Task: estimate the r2SCAN meta-GGA result for Mg3MoN4 (space group Pmn2_1) (at 300 K).
Answer: cubic forces at classical thermal displacements percent of harmonic 15, four phonon percent of heat carrying phonons scattering 2 and tunnelling percent of conductivity 1

Task: estimate the r2SCAN meta-GGA result for Hf2ZrPd4Sb4 (space group I-42m) (at 300 K).
Answer: lattice thermal conductivity within one 100 nm grain (a) 3.9 W/(m K), lattice thermal conductivity within one 100 nm grain (b) 3.9 W/(m K) and lattice thermal conductivity within one 100 nm grain (c) 3.2 W/(m K)

Q: What does r2SCAN+rVV10 give for GeAsTe (space group Pnna) (at 600 K)?
A: The median speed (heat carriers along the best direction) is 1.3 km/s and the median lifetime (heat carriers along the best direction) is 10 ps.

Task: estimate the r2SCAN+U result for MnSbO4 (space group Cmmm).
Answer: net magnetic moment 0.00 μB per atom

Q: What does r2SCAN meta-GGA give for Zr3WN6 (space group Cmc2_1)?
A: The calculated band gap is 1.98 eV.

Task: estimate the r2SCAN+U and HSE06 result for In3CrO6 (space group R-3).
Answer: strongest infrared line 416 cm-1, strongest infrared line's intensity 1987 km/mol, total infrared intensity 6908 km/mol and highest polar longitudinal frequency 669 cm-1

Task: estimate the r2SCAN meta-GGA result for ZnTiTeO6 (space group P-31c).
Answer: rms displacement along one axis at 0 K (Zn) 0.047 Å, rms displacement along one axis at 0 K (Ti) 0.042 Å, rms displacement along one axis at 0 K (Te) 0.030 Å and rms displacement along one axis at 0 K (O) 0.053 Å

Q: What does r2SCAN+rVV10 give for GaSe2 (space group P-1)?
A: The mean phonon frequency (Ga) is 172 cm-1 and the mean phonon frequency (Se) is 144 cm-1.

Task: estimate the r2SCAN meta-GGA result for tungsten hemicarbide (space group P-31m).
Answer: resistivity at 300 K 46.0 μΩ cm
Experiment gives W2C (β) a resistivity of 81 μΩ cm (293 K).

Q: What does r2SCAN meta-GGA give for scandium monosilicide (space group Pnma)?
A: The resistivity at 300 K (a) is 43 μΩ cm, the resistivity at 300 K (b) is 9.5 μΩ cm and the resistivity at 300 K (c) is 32 μΩ cm.
When ScSi (Cmcm) is measured, the resistivity is 30 μΩ cm (293 K).

Task: estimate the r2SCAN+rVV10 result for SiAsS (space group P-1).
Answer: mean phonon frequency (Si) 359 cm-1, mean phonon frequency (As) 165 cm-1 and mean phonon frequency (S) 252 cm-1

Task: estimate the r2SCAN meta-GGA result for Sr2Hf7O16 (space group R-3) (at 600 K).
Answer: cubic forces at classical thermal displacements percent of harmonic 19, four phonon percent of heat carrying phonons scattering 9 and tunnelling percent of conductivity 27